Calculated properties

compound & case & theory & remark & result \\
\hline
titanium-doped ZrO$_2$ in the polar Pca2_1 phase, Ti on 6.25% of cation sites & (001) film at -2% biaxial strain, one quasi-random Zr30Ti2O64 cell, single domain, axis 1 the long one and 3 along the polarization as counted from fluorite & DFT (PBEsol) & not checked against measurements & elastic constant C11 424 GPa; elastic constant C22 376 GPa; elastic constant C33 389 GPa; elastic constant C23 142 GPa; elastic constant C13 131 GPa; elastic constant C12 187 GPa \\
w-GaN:Y with Y at 16.7% of cation sites & (0001) film at -1% biaxial strain, one quasi-random Ga40Y8N48 cell, single domain & DFT (PBEsol) & not checked against measurements & elastic constant C11 283 GPa; elastic constant C12 136 GPa; elastic constant C13 114 GPa; elastic constant C33 285 GPa; elastic constant C44 68 GPa \\
w-Al$_{0.75}$Sc$_{0.25}$N:La with La at 8.33% of cation sites & (0001) film at +1% biaxial strain, one quasi-random Al32Sc12La4N48 cell, single domain & DFT-LDA & not checked against measurements & elastic constant C11 259 GPa; elastic constant C12 139 GPa; elastic constant C13 124 GPa; elastic constant C33 203 GPa; elastic constant C44 85 GPa \\
w-Al$_{0.67}$Sc$_{0.33}$N:La with La at 16.7% of cation sites & (0001) film at +1% biaxial strain, one quasi-random Al24Sc16La8N48 cell, single domain & DFT-LDA & not checked against measurements & elastic constant C11 204 GPa; elastic constant C12 128 GPa; elastic constant C13 117 GPa; elastic constant C33 175 GPa; elastic constant C44 76 GPa \\
silicon-doped ZrO$_2$ in the polar Pca2_1 phase, Si on 6.25% of cation sites & (001) film at -3% biaxial strain, one quasi-random Zr30Si2O64 cell, single domain, axis 1 the long one and 3 along the polarization as counted from fluorite & r2SCAN meta-GGA & not checked against measurements & elastic constant C11 425 GPa; elastic constant C22 352 GPa; elastic constant C33 342 GPa; elastic constant C23 147 GPa; elastic constant C13 126 GPa; elastic constant C12 190 GPa \\
polar Pca2₁ phase of Hf$_{0.5}$Zr$_{0.5}$O$_2$ with 6.25 cat.% La and 6.25 cat.% Ta & (001) film at 0% biaxial strain, one quasi-random Hf14Zr14La2Ta2O64 cell, single domain, axis 1 the long one and 3 along the polarization as counted from fluorite & DFT-LDA & not checked against measurements & elastic constant C11 385 GPa; elastic constant C22 396 GPa; elastic constant C33 371 GPa; elastic constant C23 141 GPa; elastic constant C13 130 GPa; elastic constant C12 163 GPa \\
w-AlN:La with La at 16.7% of cation sites & stress-free, one quasi-random Al40La8N48 cell, single domain & DFT-LDA & not checked against measurements & elastic constant C11 280 GPa; elastic constant C12 137 GPa; elastic constant C13 110 GPa; elastic constant C33 299 GPa; elastic constant C44 75 GPa \\
Zn/Hf co-substituted wurtzite GaN with cation-site fractions of 16.7% Zn and 16.7% Hf & stress-free, one quasi-random Ga32Zn8Hf8N48 cell, single domain & r²SCAN+rVV10 & not checked against measurements & elastic constant C11 298 GPa; elastic constant C12 138 GPa; elastic constant C13 117 GPa; elastic constant C33 274 GPa; elastic constant C44 78 GPa \\
polar Pca2₁ phase of ZrO$_2$ with 3.12 cat.% Sc and Cl on 1.56% of anion sites & stress-free, one quasi-random Zr31ScO63Cl cell, single domain, axis 1 the long one and 3 along the polarization as counted from fluorite & DFT (PBEsol) & not checked against measurements & elastic constant C11 356 GPa; elastic constant C22 362 GPa; elastic constant C33 348 GPa; elastic constant C23 120 GPa; elastic constant C13 103 GPa; elastic constant C12 141 GPa \\
In/La co-substituted wurtzite AlN with cation-site fractions of 8.33% In and 8.33% La & stress-free, one quasi-random Al40In4La4N48 cell, single domain & r2SCAN meta-GGA & not checked against measurements & elastic constant C11 322 GPa; elastic constant C12 132 GPa; elastic constant C13 104 GPa; elastic constant C33 323 GPa; elastic constant C44 89 GPa \\
polar orthorhombic (Pca21) HfO2 with Al on 12.5% of the cation sites, Ce on 6.25% of the cation sites and compensating vacancies on 3.12% of the O sites & stress-free, one quasi-random Hf26Al4Ce2O62 cell, single domain, axis 1 the long one and 3 along the polarization as counted from fluorite & DFT-LDA & not checked against measurements & elastic constant C11 356 GPa; elastic constant C22 359 GPa; elastic constant C33 354 GPa; elastic constant C23 122 GPa; elastic constant C13 117 GPa; elastic constant C12 142 GPa \\
Sc-doped, O-deficient Pca2_1 ZrO$_2$ with Sc on 6.25% of cation sites and O vacancies on 1.56% (charge-compensating) plus 3.12% (uncompensated) of the O sites & stress-free, one quasi-random Zr30Sc2O61 cell, single domain, axis 1 the long one and 3 along the polarization as counted from fluorite & r²SCAN+rVV10 & not checked against measurements & elastic constant C11 351 GPa; elastic constant C22 363 GPa; elastic constant C33 352 GPa; elastic constant C23 122 GPa; elastic constant C13 111 GPa; elastic constant C12 142 GPa \\
wurtzite Al0.67Sc0.33N with Ga on 8.33% of the cation sites & (0001) film at -1% biaxial strain, one quasi-random Al28Sc16Ga4N48 cell, single domain & r2SCAN meta-GGA & not checked against measurements & elastic constant C11 317 GPa; elastic constant C12 154 GPa; elastic constant C13 132 GPa; elastic constant C33 241 GPa; elastic constant C44 92 GPa \\
wurtzite GaN:Ca (6.25% of cation sites) with compensating N vacancies (2.08% of N sites) & stress-free, one quasi-random Ga45Ca3N47 cell, single domain & r2SCAN meta-GGA & not checked against measurements & elastic constant C11 306 GPa; elastic constant C12 117 GPa; elastic constant C13 92 GPa; elastic constant C33 329 GPa; elastic constant C44 83 GPa \\
polar orthorhombic ZrO$_2$ (Pca2₁) with N on 3.12% of anion sites, charge-compensated by vacancies on 1.56% of O sites & (111) film at 0% biaxial strain, Zr32O61N2 cell, single domain, axis 1 the long one and 3 along the polarization as counted from fluorite & r²SCAN+rVV10 & not checked against measurements & elastic constant C11 375 GPa; elastic constant C22 387 GPa; elastic constant C33 387 GPa; elastic constant C23 131 GPa; elastic constant C13 115 GPa; elastic constant C12 148 GPa \\
hexagonal wurtzite AlN & (0001) film at -3% biaxial strain, single domain & r²SCAN+rVV10 & not checked against measurements & elastic constant C11 469 GPa; elastic constant C12 189 GPa; elastic constant C13 112 GPa; elastic constant C33 475 GPa; elastic constant C44 109 GPa \\
polar orthorhombic HfO$_2$ (Pca2₁) with N on 9.38% of anion sites, charge-compensated by vacancies on 4.69% of O sites & stress-free, Hf32O55N6 cell, single domain, axis 1 the long one and 3 along the polarization as counted from fluorite & r²SCAN+rVV10 & not checked against measurements & elastic constant C11 388 GPa; elastic constant C22 415 GPa; elastic constant C33 442 GPa; elastic constant C23 146 GPa; elastic constant C13 120 GPa; elastic constant C12 151 GPa \\
polar orthorhombic (Pca21) ZrO2 with Y on 3.12% of the cation sites and Nb on 3.12% of the cation sites & stress-free, one quasi-random Zr30YNbO64 cell, single domain, axis 1 the long one and 3 along the polarization as counted from fluorite & DFT (PBEsol) & not checked against measurements & elastic constant C11 355 GPa; elastic constant C22 371 GPa; elastic constant C33 358 GPa; elastic constant C23 124 GPa; elastic constant C13 109 GPa; elastic constant C12 141 GPa \\
Zn/Zr co-substituted wurtzite GaN with cation-site fractions of 16.7% Zn and 16.7% Zr & stress-free, one quasi-random Ga32Zn8Zr8N48 cell, single domain & r2SCAN meta-GGA & not checked against measurements & elastic constant C11 290 GPa; elastic constant C12 133 GPa; elastic constant C13 112 GPa; elastic constant C33 267 GPa; elastic constant C44 76 GPa \\
w-Al$_{0.75}$Sc$_{0.25}$N:B with B at 8.33% of cation sites & (0001) film at +2% biaxial strain, one quasi-random Al32Sc12B4N48 cell, single domain & r²SCAN+rVV10 & not checked against measurements & elastic constant C11 283 GPa; elastic constant C12 124 GPa; elastic constant C13 118 GPa; elastic constant C33 198 GPa; elastic constant C44 113 GPa \\
wurtzite GaN with Ca on 4.17% of the cation sites and Nb on 2.08% of the cation sites & stress-free, one quasi-random Ga45Ca2NbN48 cell, single domain & r²SCAN+rVV10 & not checked against measurements & elastic constant C11 334 GPa; elastic constant C12 134 GPa; elastic constant C13 104 GPa; elastic constant C33 355 GPa; elastic constant C44 88 GPa \\
polar Pca2₁ phase of ZrO$_2$ with 6.25 cat.% Y and 6.25 cat.% Ta & (001) film at -2% biaxial strain, one quasi-random Zr28Y2Ta2O64 cell, single domain, axis 1 the long one and 3 along the polarization as counted from fluorite & r²SCAN+rVV10 & not checked against measurements & elastic constant C11 439 GPa; elastic constant C22 391 GPa; elastic constant C33 398 GPa; elastic constant C23 146 GPa; elastic constant C13 138 GPa; elastic constant C12 196 GPa \\
gadolinium-doped ZrO$_2$ in the polar Pca2_1 phase, Gd on 6.25% of cation sites with compensating V_O on 1.56% of O sites & (111) film at -1% biaxial strain, one quasi-random Zr30Gd2O63 cell, single domain, axis 1 the long one and 3 along the polarization as counted from fluorite & r²SCAN+rVV10 & not checked against measurements & elastic constant C11 367 GPa; elastic constant C22 386 GPa; elastic constant C33 390 GPa; elastic constant C23 138 GPa; elastic constant C13 128 GPa; elastic constant C12 161 GPa \\
Ca/Si co-substituted wurtzite GaN with cation-site fractions of 16.7% Ca and 16.7% Si & stress-free, one quasi-random Ga32Ca8Si8N48 cell, single domain & HSE06 hybrid DFT & not checked against measurements & elastic constant C11 284 GPa; elastic constant C12 120 GPa; elastic constant C13 96 GPa; elastic constant C33 283 GPa; elastic constant C44 80 GPa \\
w-GaN:Y with Y at 41.7% of cation sites & stress-free, one quasi-random Ga28Y20N48 cell, single domain & r2SCAN meta-GGA & not checked against measurements & elastic constant C11 211 GPa; elastic constant C12 117 GPa; elastic constant C13 114 GPa; elastic constant C33 184 GPa; elastic constant C44 58 GPa \\
ytterbium-doped ZrO$_2$ in the polar Pca2_1 phase, Yb on 12.5% of cation sites with compensating V_O on 3.12% of O sites & stress-free, one quasi-random Zr28Yb4O62 cell, single domain, axis 1 the long one and 3 along the polarization as counted from fluorite & r2SCAN meta-GGA & not checked against measurements & elastic constant C11 325 GPa; elastic constant C22 382 GPa; elastic constant C33 375 GPa; elastic constant C23 131 GPa; elastic constant C13 99 GPa; elastic constant C12 134 GPa \\
w-Ga$_{0.75}$Sc$_{0.25}$N:Al with Al at 50% of cation sites & stress-free, one quasi-random Al24Sc12Ga12N48 cell, single domain & DFT (PBEsol) & not checked against measurements & elastic constant C11 303 GPa; elastic constant C12 143 GPa; elastic constant C13 123 GPa; elastic constant C33 238 GPa; elastic constant C44 89 GPa \\
w-AlN:La with La at 4.17% of cation sites & stress-free, one quasi-random Al46La2N48 cell, single domain & r²SCAN+rVV10 & not checked against measurements & elastic constant C11 370 GPa; elastic constant C12 138 GPa; elastic constant C13 108 GPa; elastic constant C33 359 GPa; elastic constant C44 108 GPa \\
polar orthorhombic Hf$_{0.5}$Zr$_{0.5}$O$_2$ (space group Pca2₁) & (001) film at +1% biaxial strain, one quasi-random Hf16Zr16O64 cell, single domain, axis 1 the long one and 3 along the polarization as counted from fluorite & DFT-LDA & not checked against measurements & elastic constant C11 379 GPa; elastic constant C22 398 GPa; elastic constant C33 369 GPa; elastic constant C23 127 GPa; elastic constant C13 117 GPa; elastic constant C12 143 GPa \\
w-AlN:Er with Er at 16.7% of cation sites & stress-free, one quasi-random Al40Er8N48 cell, single domain & DFT (PBEsol) & not checked against measurements & elastic constant C11 304 GPa; elastic constant C12 136 GPa; elastic constant C13 119 GPa; elastic constant C33 267 GPa; elastic constant C44 91 GPa \\
w-ZnO:Mg with Mg at 8.33% of cation sites & stress-free, one quasi-random Zn44Mg4O48 cell, single domain & r²SCAN+rVV10 & not checked against measurements & elastic constant C11 210 GPa; elastic constant C12 131 GPa; elastic constant C13 116 GPa; elastic constant C33 217 GPa; elastic constant C44 38 GPa \\
wz-Al$_{0.75}$Sc$_{0.25}$N with O impurities on 6.25% of anion lattice sites, compensated by vacancies on 2.08% of cation lattice sites & (0001) film at +2% biaxial strain, one quasi-random Al35Sc12N45O3 cell, single domain & DFT (PBEsol) & not checked against measurements & elastic constant C11 280 GPa; elastic constant C12 125 GPa; elastic constant C13 116 GPa; elastic constant C33 177 GPa; elastic constant C44 105 GPa \\